Calculated properties

Within GGA-PBEsol, ScGa2AlO6 in R3 (remark: doubtful) is found to have a harmonic average of the effective mass of holes over crystal directions of 1.832 m_e.
CuGaAsF in I2_12_12_1, no. 24 was studied in GGA-PBE, where its harmonic average of the effective mass of holes over crystal directions equals 0.467 m_e.
Within rSCAN, ordered Sr0.5Ca0.5TiO3 in P4/mmm, no. 123 (remark: doubtful) is found to have a harmonic average of the effective mass of holes over crystal directions of 1.151 m_e.
ScInN2 in P3m1 was studied in GGA-PBE, where its harmonic average of the effective mass of holes over crystal directions equals 0.422 m_e and its total-energy difference E − E(ordered P-3m1) equals 8.605 meV per atom.
Within GGA-PBE, MgGa2Se4 in I-42m, no. 121 is found to have a harmonic average of the effective mass of holes over crystal directions of 0.697 m_e.
ordered Mg0.2Zn0.8S in R3m, no. 160 (-1.5% biaxial strain in the (0001) plane) was studied in PBE+D3, where its harmonic average of the effective mass of holes over crystal directions equals 0.506 m_e.
Within GGA-PBEsol, CdGa2O4 in R3m, no. 160 (+3% shear strain between [1-100] and [0001]) (remark: doubtful) is found to have a harmonic average of the effective mass of holes over crystal directions of 2.148 m_e.
Within GGA-PBE, KBiSn2O6 in C2/m, no. 12 is found to have a harmonic average of the effective mass of holes over crystal directions of 1.377 m_e, a Hill-averaged shear modulus GH of 31.29 GPa, a VRH-averaged elastic modulus E of 82.94 GPa, a VRH Poisson's ratio of 0.325 and a vL (polycrystal) of 4.827 km/s.
rock-salt RbH in Fm-3m, no. 225 was studied in r²SCAN, where its harmonic average of the effective mass of holes over crystal directions equals 0.992 m_e.
Within GGA-PBE, Al4InN5 in R-3m is found to have a harmonic average of the effective mass of holes over crystal directions of 0.847 m_e.
InAlO3 in R32, no. 155 was studied in GGA-PBE (remark: doubtful), where its harmonic average of the effective mass of holes over crystal directions equals 1.855 m_e.
Within DFT-LDA, β-PbF2 (at 2.5 GPa) (remark: doubtful) is found to have a harmonic average of the effective mass of holes over crystal directions of 4.523 m_e.
Within GGA-PBE, La2PbHfO6 in R-3, no. 148 (at 8 GPa) is found to have a harmonic average of the effective mass of holes over crystal directions of 0.876 m_e.
Within DFT-LDA, LiZn2InS4 in I-42m, no. 121 (at 0.5 GPa) is found to have a harmonic average of the effective mass of holes over crystal directions of 0.446 m_e.
Within GGA-PBEsol, PbSi4C5 in I-4, no. 82 is found to have a harmonic average of the effective mass of holes over crystal directions of 0.489 m_e, a Hill-averaged shear modulus GH of 152.1 GPa, a VRH-averaged elastic modulus E of 361.7 GPa, a second-order elastic constant C11 of 365.8 GPa and a second-order elastic constant C12 of 91.26 GPa.
PdZnPb2O6 in R3, no. 146 was studied in r²SCAN, where its harmonic average of the effective mass of holes over crystal directions equals 1.710 m_e.